Computed values

Calculations on a nearest-neighbor B$_{\mathrm{C}}$–Be$_{\mathrm{C}}$ pair in diamond (C) (in its lowest form at each charge) with r2SCAN meta-GGA (remark: the pair may not be bound) yield a (2-/-) CTL above the VBM of 2.89 eV, a pressure derivative of the (-1/-2) level position above the valence-band maximum of 0 meV/GPa and a pressure derivative of the (-1/-2) level depth below the conduction-band minimum of 5 meV/GPa.
With GGA-PBEsol, we obtain for Sn/Ru(0001) (single adatom, B step, triangular microfacet) (remark: the same calculation in r2SCAN+rVV10 missed its lab check on metal adatoms) a step-foot adsorption energy, E$_{ads}$ = E(slab+atom) − E(slab) − E(atom) of -5.555 eV.
With r2SCAN meta-GGA, we obtain for a Si•(Si₂Ge) dangling bond near the HfO$_2$/SiO$_2$/Si$_{0.75}$Ge$_{0.25}$(001) interface with the Si$_{0.75}$Ge$_{0.25}$ held to the Si in-plane lattice (0.4 Å into the Si0.75Ge0.25 from interface 1, the upper (001) face of Si0.75Ge0.25 against SiO2, total charge 0, reaction: Si-H + H′2 → Si-H′ + HH′) (remark: one path at one site in one model; more than one step, with one saddle converged; only H's modes are counted; the same calculation in HSE06 missed its lab check) a zero-point energy correction to the forward activation energy, with hydrogen of -0.089 eV, a change in forward barrier height due to zero-point energy, deuterated of -0.063 eV, a zero-point correction to the reverse barrier with hydrogen of -0.041 eV, a ZPE(transition state) − ZPE(final state) for deuterium of -0.029 eV, a ZPE(final state) − ZPE(initial state), H isotope of -0.048 eV and a reaction ZPE change, products minus reactants, with D of -0.034 eV.
With r2SCAN meta-GGA, we obtain for cleavage through a sheet of interstitial Fe in the (111) plane of Si (Fd-3m) (1.95 Fe per nm² or 1 per 4 primitive cells of the plane, neutral cell, cut between atomic planes 2.36 Å apart) (remark: not checked against measurements; may depend on the slab's thickness; less certain, as the guest may lift the face's reconstruction) a relative change in relaxed cleavage energy compared with the pristine crystal of -8.1 % and a Griffith work of fracture after relaxation (both fracture surfaces together) of 2.78 J m-2.
With r2SCAN+rVV10, we obtain for polar o-ZrO$_2$ with 6.25% of the cations replaced by In and 1.56% of the O sites left vacant as compensation (clamped to the polar phase's (111) plane at 0% biaxial strain, in its own lowest orientation, one quasi-random Zr30In2O63 cell) an effective coordination number of In of 6.2, an average length of bonds to In of 2.186 Å, an effective coordination number of Zr of 6.7, an average length of bonds to Zr of 2.144 Å, an effective coordination number of O of 3.4 and an average length of bonds to O of 2.145 Å.
Calculations on a loss peak (mostly the Si-O stretch of O bonded to Hf and Si) in the infrared difference spectrum (after less before, reacting groups only, field normal to the surface, 20 cm-1 line width) of the step O-HfCl3* + H2 → O-HfHCl2* + HCl (earlier: HfCl4 binds at O-H and loses Cl as HCl) on OH-terminated α-cristobalite SiO$_2$(101) with 4.9 single Si-OH groups per nm² (1.6 nm² cell) with r2SCAN+rVV10 (remark: not checked against measurements; the product may have lower forms) yield an infrared (IR) absorption intensity lost per simulation cell, as for one line of the same height of 44 km/mol.
With HSE06 hybrid DFT, we obtain for Zr on In's site in InAlP2 (P-4m2) (remark: less sure for a partly filled d or f shell; a lower state may be missing; this method missed its lab check) a (0/+) CTL above the VBM of 1.47 eV and a (0/+) CTL below the CBM of 0.79 eV.
Calculations on an ordered monolayer of the alkyne C8H6 (R-C≡CH → RCC* + ½ H2, R = phenyl) on bare Ta(110) substrate (3.72 molecules per nm², 2 per cell) with r2SCAN+rVV10 on rev-vdW-DF2 geometries (remark: this kind of calculation missed its lab check; such changes were mostly too negative) yield a work-function modification Δϕ due to the coating of -0.94 eV.